Calculated properties

tetragonal YCo4B4 (space group P4_2/nmc, tetragonal); GGA-PBE; E_form -0.51 eV/atom
HfMo3N4 (space group P2/m); WC; E_form -1.06 eV/atom
LaTaO4 (space group P21/c); MS2 (remark: doubtful: it includes the strain energy of another functional's geometry); E_form -3.28 eV/atom
SnWO5 (space group I4mm); GGA-PBE (remark: doubtful: it includes the strain energy of another functional's geometry); E_form -1.72 eV/atom
hexagonal Ir6PtNi (space group P-6m2, hexagonal); r²SCAN (remark: doubtful: it includes the strain energy of another functional's geometry); E_form 0.17 eV/atom
orthorhombic GdNiAl3 (space group Pnma, orthorhombic); PBE+U; E_form -0.58 eV/atom
orthorhombic ordered In0.5Al0.5N (space group Pna2_1, orthorhombic); PET-OMAD-S (machine-learned potential); E_form -0.75 eV/atom
rhombohedral Li8HfO6 (space group R-3, rhombohedral); GGA-PBEsol; E_form -2.31 eV/atom
KNiPO4 (space group Pna21); PBE+U; E_form -2.34 eV/atom
cubic GdLaPd4 (space group F-43m, cubic); r²SCAN (remark: doubtful: it includes the strain energy of another functional's geometry); E_form -0.79 eV/atom
rutile VO2 (space group P42/mnm), started as rutile; MS2 (remark: doubtful: it includes the strain energy of another functional's geometry); E_form -2.58 eV/atom [expt.: formation enthalpy = -713 kJ/mol (tetragonal)]
orthorhombic HgFeBO4 (space group Ccc2, orthorhombic); PBE+U; E_form -1.75 eV/atom
hexagonal BiNbTe4 (space group P-6m2, hexagonal); DFT-LDA (remark: doubtful: it includes the strain energy of another functional's geometry); E_form -0.14 eV/atom
orthorhombic Hf4W3 (space group Imm2, orthorhombic); DFT-LDA; E_form 0.28 eV/atom
C54 TiGe2 (space group Fddd, orthorhombic); GGA-PBE (remark: doubtful: it includes the strain energy of another functional's geometry); E_form -0.38 eV/atom
orthorhombic Na2Mg2CTe (space group Pmm2, orthorhombic); GGA-PBEsol; E_form 0.10 eV/atom
rhombohedral CuGaC2O6 (space group R-3, rhombohedral); GGA-PBEsol; E_form -1.32 eV/atom
tetragonal ordered Ba0.5Sr0.5HfO3 (space group P4_2/mcm, tetragonal); MACE-MPA-0 (machine-learned potential); E_form -3.53 eV/atom
trigonal RbAu3AsI (space group P3m1, trigonal); PET-OMat-S (machine-learned potential); E_form -0.32 eV/atom
rhombohedral Sb2Se2Te (space group R3m, rhombohedral); DFT-LDA; E_form -0.24 eV/atom
tetragonal B2S2Te (space group I4_1md, tetragonal); GGA-PBE; E_form -0.13 eV/atom
tetragonal Hf5WN6 (space group P4/mmm, tetragonal); MACE-MPA-0 (machine-learned potential); E_form -1.52 eV/atom
rhombohedral ordered GaP0.25As0.5Sb0.25 (space group R3m, rhombohedral); SevenNet-l3i5 (machine-learned potential); E_form -0.28 eV/atom
trigonal TaWS2Se2 (space group P3m1, trigonal); optB88-vdW (remark: doubtful: it includes the strain energy of another functional's geometry); E_form -0.86 eV/atom